Crystal	Space group	Case	Method	Remark	Result
GaInAs2	Amm2, orthorhombic	tin on the arsenic site (Sn_As) (next to 1 As and 5 In), substituted fraction x = 1/24	DFT (PBEsol)	-	density of states within about 0.4 eV of the Fermi energy 0.338 states/eV per atom
ZnAl2O4 spinel	Fd-3m	Ni substituting for Al, 1 in 16	M05-2X	doubtful: the run may have ended in a false, metastable or unconverged electronic or spin state	computed largest energy gap near the Fermi level 5.824 eV; computed E_gap (HOMO-LUMO) 0.000 eV
Al6Cu2IrRu3	P4/mmm, tetragonal	neutral vacancy on the aluminum sublattice (V_Al) (next to 6 Al and 8 Ru), 48 atoms per supercell	SG4	-	density of states within about 0.4 eV of the Fermi energy 0.575 states/eV per atom
Cr2Mo3W3N8	P3m1, trigonal	tin on the molybdenum site (Sn_Mo) (site 2 of 3), 16.7% Sn-doped	HSE06 hybrid DFT	-	density of states within about 0.4 eV of the Fermi energy 0.305 states/eV per atom
YSc2N3	Cmcm	-	r2SCAN meta-GGA	-	hole conductivity effective mass (directional harmonic mean) 0.364 m_0
CuTiHf	I4mm, tetragonal	-	HISS	-	density of states within about 0.2 eV of the Fermi energy 0.353 states/eV per atom; average Fermi velocity 4.552 10⁵ m/s
Sr2SbBr	I41/amd	(101) surface, 11.6 Å film	PET-MAD-S 1.6 (machine-learned potential)	-	surface energy γ 0.4 J/m²
(100) Al2GaInP4 surface	I-42m, tetragonal	thickness t = 5.6 Å	HSE12	-	CBM depth below vacuum 3.9 eV
LaAu	Pnma	-	r2SCAN meta-GGA	-	density of states within about 0.4 eV of the Fermi energy 0.815 states/eV per atom
Cu2B2SSe3	C2, monoclinic	phosphorus on the sulfur site (P_S), substituted fraction x = 1/4	r2SCAN meta-GGA	-	ΔE_sub 0.9 eV
AlB2N3	-	oxygen on the nitrogen site (O_N) in a sheet, 8.33% O-doped	HSE06 hybrid DFT	-	CBM depth below vacuum 1.9 eV
(110) CuSrGe surface	I41md, tetragonal	thickness t = 12.1 Å	DFT (PBEsol)	-	vacuum work function 3.4 eV
AlZn3Ag4Ca2	C222, orthorhombic	cadmium on the zinc site (Cd_Zn) (8-fold site), substituted fraction x = 1/9	r2SCAN meta-GGA	-	ΔE_sub 0.1 eV
Ru6Mn3CrNb2	C2/m, monoclinic	-	SevenNet-l3i5 (machine-learned potential)	-	compression modulus 194 GPa
LaPtGa2Al4	P4/mmm	-	PBEsol+SOC	-	V/N 19 Å³/atom
HfPt2S2Se4	P3m1	neutral Se vacancy (site 3 of 4), 36-atom cell, from the pure elements	r²SCAN+D3(BJ)	-	energy of formation 2.2 eV
Mo2STe3	P-6m2, hexagonal	-	HSEsol	-	computed E_gap (HOMO-LUMO) 0.000 eV
K2NbSnO6	Fm-3m	Bi substituting for Nb, 1 in 4	DFT (PBEsol)	-	ΔE_sub 7.8 eV
D022 Pd3V	I4/mmm, tetragonal	iron on the vanadium site (Fe_V), substituted fraction x = 1/8	r2SCAN meta-GGA	-	lattice constant a 3.859 Å; unit cell dimension c 7.760 Å; average distance from the impurity site to the 12 nearest atoms 2.746 Å; volume change per atom 0.055 %
RuCoCu2Al6	P3m1	neutral Cu vacancy (next to 8 Al and 3 Ru), 40-atom cell	SCAN+rVV10	-	density of states within about 0.4 eV of the Fermi energy 0.407 states/eV per atom
(110) AlAg4Sc5 surface	P4/mmm, tetragonal	thickness t = 4.8 Å	DFT-LDA	-	vacuum work function 3.9 eV
InGaO3	Cmc21	-	MACE-MPA-0+D3(BJ) (machine-learned potential)	-	formation energy -1.9 eV/atom
MgZrPd2	P4/mmm	(110) surface, 6.8 Å film	HSE06 hybrid DFT	-	density of states within about 0.2 eV of the Fermi energy 0.394 states/eV per atom
(010) Au9Ti surface	C2/m, monoclinic	thickness t = 6.0 Å	r2SCAN meta-GGA	-	density of states within about 0.2 eV of the Fermi energy 0.478 states/eV per atom